Simulation summary

crystal; symmetry; case; method; CQ(¹¹B) [MHz]; nuclear quadrupole coupling asymmetry η; ∫(ρ↑ − ρ↓) dV over the atom's Voronoi cell [electrons]; s-orbital spin population in the atom's PAW sphere [electrons]; atomic p spin population ρp (PAW sphere) [electrons]
h-BN; #194; C_N–V_N center, at the measured lattice, charge +1, spin 1/2, about Cs symmetry, nucleus: B with 2 N at 1.43 to 1.44 Å and 1 C at 1.54 Å, 1.54 Å from the atom with the most spin; HSE06; 4.03; 0.09; 0.027; -0.003; 0.001